Within r²SCAN, VWMo [Amm2] is found to have a formation energy of -0.11 eV per atom.
MnNi2Ga3 [P4/mmm] was studied in r²SCAN, where its formation energy equals -0.31 eV per atom.
Pd₃CuZn₁₂ [P4/mmm] was studied in r²SCAN, where its formation energy equals -0.28 eV per atom.
Fe₂Am₂O₃Se₂ [I4/mmm] was studied in r²SCAN, where its formation energy equals -1.95 eV per atom.
Within r²SCAN, Ag4ZnGa4 [I4/mmm] is found to have a formation energy of 0.06 eV per atom.
Within r²SCAN, RbLa₂Ti₂TaO₁₀ [P4mm] is found to have a formation energy of -3.37 eV per atom.
Pd₂CuAs [Fm3̄m] was studied in r²SCAN, where its formation energy equals -0.19 eV per atom.
Within r2SCAN+rVV10, Fr₂LiTlCl₆ [Fm3̄m] is found to have a formation energy of -1.79 eV per atom.
InBr₂F [C2/m] was studied in r2SCAN+rVV10, where its formation energy equals -1.56 eV per atom.
CaMnF₆ [R3̄] was studied in r2SCAN+U, where its formation energy equals -3.21 eV per atom.
Within r²SCAN, Sr₂Pt₄CuAl₃ [P4̄m2] is found to have a formation energy of -0.93 eV per atom.
Within r2SCAN+rVV10, VAtO5 [Cc] is found to have a formation energy of -1.42 eV per atom.
Within r2SCAN+U, FeZr₃F₁₅ [R3̄c] is found to have a formation energy of -3.76 eV per atom.
Within r2SCAN+rVV10, BaCuScSe₃ [P2₁/m] is found to have a formation energy of -1.72 eV per atom.
Pd₈Ga₂Sb [C2/m] was studied in r²SCAN, where its formation energy equals -0.49 eV per atom.
BaMg4Mn6O15 [Im-3m] was studied in r2SCAN+U, where its formation energy equals -2.44 eV per atom.
Within r2SCAN+rVV10, C₁₀H₁₆AgF₆N₄P [C2/c] is found to have a formation energy of -0.60 eV per atom.
La2Pd3PtGe4 [P-4m2] was studied in r²SCAN, where its formation energy equals -0.91 eV per atom.
Within r2SCAN+rVV10, C12H10CuIN6 [P-1] is found to have a formation energy of 0.04 eV per atom.
TiCoZn [Cmcm] was studied in r²SCAN, where its formation energy equals -0.24 eV per atom.
FeRu₅Al₄ [P4/mmm] was studied in r²SCAN, where its formation energy equals -0.57 eV per atom.
Within r2SCAN+U, thallium nickelate [P2₁/c] is found to have a formation energy of -0.89 eV per atom.
CoIn₄ [Im3̄m] was studied in r²SCAN, where its formation energy equals 0.01 eV per atom.
Ba₃Zn₄Al₂ [C2/m] was studied in r²SCAN, where its formation energy equals -0.25 eV per atom.